formula, space group, system, theory, remark, result
ordered InSe0.5S0.5, #187, "Te dopant on a Se site (Te_Se), 1 out of 8", HSE06@PBE, -, theoretical largest energy gap near the Fermi level 1.174 eV; theoretical ε(lowest unoccupied) − ε(highest occupied) 1.174 eV
BAlAsBi, #160, "(11-20) surface plane, 7.9-Å-thick slab", GGA-PBEsol, -, CBM depth below vacuum 4.26 eV
Tl2TiF6, #164, "(11-20) surface plane, 11.8-Å-thick slab", PBEsol+U, -, E_surf 0.25 J/m2
ordered PbTe0.5Se0.5, #123, -, LAK, -, mean atomic volume 34.6 Å^3/atom
TiBi2AlO6, #148, "(11-20) surface plane, 11.1-Å-thick slab", GGA-PBEsol, -, ionization potential 4.71 eV
KZnBi, #129, "neutral antisite Zn on the Bi sublattice (Zn_Bi), pure-element reservoirs, 24-atom supercell", DFT-LDA, doubtful: it includes the strain energy of another functional's geometry, defect formation enthalpy ΔHf 1.37 eV
Al2InGaO6, #146, -, MACE-MPA-0 (machine-learned potential), -, mean atomic volume 10.0 Å^3/atom
CsRbMg2Br3I3, #187, -, PET-OMat-S (machine-learned potential), doubtful: the cell and its end members may not have kept one structure, ΔE_mix vs. P-6m2 Cs2Mg2Br3I3 and P-6m2 Rb2Mg2Br3I3 1.034 meV per atom
Li2TaNbO6, #146, "neutral vacant Nb site (Va_Nb), pure-element reservoirs, 40-atom supercell", GGA-PBEsol, -, defect formation enthalpy ΔHf 17.89 eV
TaNb3As4P4, #8, -, GGA-PBE, -, DOS within ~0.4 eV of EF 0.151 states/eV per atom; ΔE_mix vs. Cm NbAsP and Cm TaAsP -4.479 meV per atom
antimony tribromide, #148, "two-dimensional crystal, thickness of 2 layers", PET-OMAD-S+D3(BJ) (machine-learned potential), -, cleaving energy 0.30 J/m2
Si2AsP, -, sheet, DFT-LDA, -, ΔE_mix vs. isostructural 2D SiP and 2D SiAs 3.377 meV per atom
orthorhombic nickel germanide, #62, "(100) surface plane, 8.0-Å-thick slab", GGA-PBE, -, work function 4.62 eV
PdNi, #187, "(11-20) surface plane, 6.8-Å-thick slab", GGA-PBE, -, mean nearest-neighbor separation 2.466 Å; height difference between the highest and lowest nuclei in the film 5.518 Å; minimum atomic pair distance r_min 2.355 Å
TaVN, #129, -, PET-OMat-S (machine-learned potential), -, mean atomic volume 11.8 Å^3/atom
Al2B3N5, #160, "neutral vacant Al site (Va_Al) (site 2 of 2), pure-element reservoirs, 40-atom supercell", rSCAN, doubtful: it includes the strain energy of another functional's geometry, defect formation enthalpy ΔHf 8.09 eV